HfMnAu6 (C2/m) by DFT-r2SCAN => cell volume per atom 17.5 Å^3/atom